Computed values

TiRhPtIn (space group I-4m2), (001) surface, ending in half a plane of RhPt over TiIn
functional: r²SCAN
work function: 4.22 eV